DFT results

[scalar-relativistic r2SCAN] an isolated pair of neutral O and Te atoms, lowest electronic state found: excitation energy from the lowest to the next electron configuration found at 0.4 Å = 0.40 eV, excitation energy from the lowest to the next electron configuration found at 0.45 Å = 0.52 eV, excitation energy from the lowest to the next electron configuration found at 0.5 Å = 0.37 eV, excitation energy from the lowest to the next electron configuration found at 0.8 Å = 0.94 eV, excitation energy from the lowest to the next electron configuration found at 0.9 Å = 0.08 eV
[optB88-vdW//rev-vdW-DF2] the reaction CHNH* → HCN* + H* on Si-terminated HfSi(210) (axes b < c < a) (remark: the same calculation in rev-vdW-DF2 missed its lab check): activation energy from the adsorbed reactant = 1.39 eV
[rev-vdW-DF2//r2SCAN+rVV10] AlMe3 adsorbed on amorphous SiO2 with 4.1 F per nm², associative (non-dissociative) adsorption at 0.69 nm⁻² (remark: not checked against measurements; one small patch, and a learned potential made the glass; the surface is metastable, as it has a lower form; at best metastable, as a reacted form is lower in r2SCAN+rVV10): ΔE_ads relative to ½ Al2(CH3)6(g) = -0.03 eV
[ωB97M-V//ωB97X-D3(BJ)] gas-phase dissociation Hf(NMe2)2(OEt)⁻ → Hf(NMe2)(OEt) + NMe2⁻ (remark: not checked against measurements): reaction energy for dissociation at 0 K = 3.36 eV
[HISS] beta-Si₃N₄, V_Si, μ_tot(q = -3) = 1 μB, μ_tot(q = -4) = 0 μB (remark: an unsure charge correction; such values missed their lab check): vertical optical emission energy, conduction band to defect, charge -3 before capture = 1.78 eV, vertical photoionization energy for electron emission from charge state -4 = 3.65 eV, Eem for hole capture at q = -4 (vertical, if radiative) = 2.97 eV, vertical optical ionization energy, hole to the valence band, initial charge state -3 = 4.85 eV
[r2SCAN+rVV10//rev-vdW-DF2] NiCl adsorbed on Al/Ni-terminated NiAl(110) (remark: the same calculation in rev-vdW-DF2 missed its lab check): ΔEf (vs. Ni(s), HCl(g), H₂(g)) = -0.39 eV
[ωB97M-V/C-PCM//B3LYP-D4] reaction Si(CH₃)₂(NH₂)(NHSiH₃) + H₃PO₄ → Si(CH₃)₂(NH₂)(OP(O)(OH)₂) + SiH₃(NH₂) in aqueous solution, solutes in molecular (undissociated) form, 1 M in pure water, implicit solvation only (remark: checked against only a few measurements): change in Gibbs energy on reaction at 25 °C = -65.0 kJ mol⁻¹
[r2SCAN+rVV10//rev-vdW-DF2] reaction MeCpH* → (MeCp)* + H* on Ir(111), MeCpH: 1-methylcyclopentadiene (remark: the same calculation in rev-vdW-DF2 missed its lab check): activation energy from the adsorbed reactant = 0.53 eV, apparent activation barrier, referenced to the gas-phase reactant = -2.40 eV
[ωB97M-V/SMD//B3LYP-D4 with 12 explicit outer waters] aqueous-phase [CoCl(OH)(H₂O)₃], trigonal bipyramidal, quartet: total IAO charge on the outer water molecules = 0.01 e
[LAK on r2SCAN geometries] amorphous InGaZnO_x (In/Ga/Zn molar ratio 1/4/1), Ga atom (neighbours O at 1.79, 1.85, 1.87 and 2.00 Å; nearest metal Ga at 2.91 Å; 3.93 Å from the defect) at an O vacancy (charge +1; the missing O was bonded to 3 Ga; nearest metals Ga at 1.7 Å, Ga at 1.9 Å, Ga at 2.6 Å, Zn at 3.4 Å and Ga at 3.4 Å) (remark: a learned potential made the glass; this form is never the stable one in HSE06): site-projected s spin magnetisation (PAW sphere) = -0.002 electrons, on-site p spin magnetisation within the PAW radius = -0.003 electrons, d-orbital spin population in the atom's PAW sphere = 0.002 electrons
[DFT (LDA)] Ruddlesden-Popper Sr3Sn2O7, stress-free, space group Cmc21, the ideal Ruddlesden-Popper cell's axes a ≤ b (remark: the same calculation in PBEsol on the r2SCAN+rVV10 structure missed its lab check): optical dielectric constant along the a axis = 4.12, bb component of the electronic dielectric tensor = 4.12, cc component of the high-frequency dielectric tensor ε∞ = 4.10
[hybrid DFT (HSE06)] cubic SrTiO₃ (Pm3̄m, cubic), Fe_Sr, using elemental reference phases for the atomic chemical potentials (remark: a hybrid suits this metal reservoir poorly; not checked against measurements): formation energy with the Fermi level at midgap = 4.20 eV, ground-state defect charge for EF − EV = Eg/2 = 1 e, formation energy at the VBM for charge state +2 = 1.78 eV, formation energy at the VBM for charge state +1 = 2.53 eV, formation energy at the VBM for charge state 0 = 4.59 eV